Calculated properties

amorphous InGaZnO4 generated with a cooling rate of 270 K/ps, O atom (bonded to 2 In and 2 Zn; 2.57 Å from the defect) at an O vacancy holding one H (charge -1; as H on metal; the missing O was bonded to 2 In, 1 Ga and 1 Zn; nearest metals Zn at 1.8 Å, In at 1.8 Å, Ga at 1.9 Å, In at 2.7 Å and Ga at 3.3 Å) by LAK on r2SCAN geometries (remark: such values missed their lab check; a learned potential made the glass; it may ionize in a larger cell; metals trap two of the electrons, and in HSE06 such forms are almost never as stable as charge +1; includes a lasting rearrangement of the glass) -> nuclear quadrupole coupling constant C_Q of ¹⁷O 4.43 MHz
amorphous indium gallium zinc oxide with an atomic ratio of In:Ga:Zn = 3:1:2, O atom (bonded to 1 In, 2 Ga and 1 Zn; 3.79 Å from the defect) at interstitial H (charge -1; as a hydroxyl; nearest metals In at 2.6 Å, In at 2.6 Å, Ga at 2.7 Å, Zn at 2.8 Å and In at 3.1 Å) by LAK on r2SCAN geometries (remark: such values missed their lab check; a learned potential made the glass; it may ionize in a larger cell; metals trap two of the electrons, and in HSE06 such forms are almost never as stable as charge +1) -> nuclear quadrupole coupling constant C_Q of ¹⁷O -3.60 MHz
a-InZnO (In:Zn = 1:3), O atom (bonded to 1 In and 4 Zn; 2.99 Å from the defect) at an O vacancy (charge 0; the missing O was bonded to 1 In and 3 Zn; nearest metals Zn at 1.7 Å, Zn at 1.9 Å, In at 2.2 Å, Zn at 2.4 Å and Zn at 3.1 Å) by DFT-r2SCAN (remark: such values missed their lab check; a learned potential made the glass; it may ionize in a larger cell) -> nuclear quadrupole coupling constant C_Q of ¹⁷O 1.51 MHz, electric-field-gradient (EFG) asymmetry η 0.68
amorphous In-Ga-Zn oxide (In:Ga:Zn = 10:1:1), O atom (bonded to 2 In, 1 Ga and 1 Zn; 2.92 Å from the defect) at an O vacancy holding one H (charge -1; as H on metal; the missing O was bonded to 3 In; nearest metals Ga at 1.6 Å, In at 2.1 Å, In at 2.1 Å, In at 2.2 Å and In at 3.9 Å) by LAK on r2SCAN geometries (remark: such values missed their lab check; a learned potential made the glass; it may ionize in a larger cell; metals trap two of the electrons, and in HSE06 such forms are almost never as stable as charge +1) -> nuclear quadrupole coupling constant C_Q of ¹⁷O 2.33 MHz